Q: What does r²SCAN+SOC give for the (100) surface of Zr2TiN (Immm) (4.9 Å film)?
A: The theoretical band gap is 0.00 eV.

Task: estimate the hybrid DFT (HSE06) result for triclinic Ni2Pt3Pd3Co4 (P1) (remark: doubtful: it includes the strain energy of another functional's geometry).
Answer: formation energy -0.28 eV/atom

Q: What does DFT (LDA) give for tetragonal NiRu4Hf5 (110) (P4/mmm) (9.0 Å thick layer)?
A: The work function is 4.54 eV.

Task: estimate the DFT (LDA) result for a Hf substitutional on Zr in orthorhombic PdZrSi (Pnma) (1/8 substitution) (remark: doubtful: it includes the strain energy of another functional's geometry).
Answer: substitution energy 0.18 eV

Task: estimate the HSE06@PBE result for cubic RuSe2 (Pa-3).
Answer: theoretical smallest direct gap 1.305 eV

Task: estimate the r²SCAN+SOC result for a Sc substitutional on Ti in monoclinic Ag4Ti (C2/m) (1/6 substitution) (remark: doubtful: it includes the strain energy of another functional's geometry).
Answer: substitution energy -1.40 eV

Task: estimate the HSE06+D3 result for trigonal InSiS3 (P-31m).
Answer: volume 22.3 Å³/atom

Q: What does DFT (r2SCAN) give for La2ZnCrO6 (R-3)?
A: The net magnetic moment is 0.20 μB/atom.

Q: What does rev-vdW-DF2 give for Pt2NiSi4 (R-3m)?
A: The density of states within about 0.4 eV of the Fermi level is 0.357 states/eV per atom.

Task: estimate the optPBE-vdW result for a Sb substitutional on Sn (site 1 of 2) in tetragonal Sn3AgPd12 (P4/mmm) (1/6 substitution).
Answer: density of states within about 0.4 eV of the Fermi level 0.679 states/eV per atom

Task: estimate the r²SCAN+rVV10 result for a P substitutional on Se (next to 1 Nb and 2 Ti) in a sheet of TiNb2Se6 (1/18 substitution) (remark: doubtful).
Answer: substitution energy 1.22 eV

Q: What does BLYP give for Bi substituting for W in WO3 (P-421m) (25% Bi) (remark: doubtful)?
A: The net spin moment of the cell is 0.251 μB and the largest spin moment on one atom is 0.060 μB.